Formula; System; Method; Curie temperature by the fit to orders [K]; experiment
1T-chromium ditelluride; transition: Curie; r2SCAN+rVV10 fit to orders, Monte Carlo; 427; Curie temperature 310 K (1T, bulk, approximate value)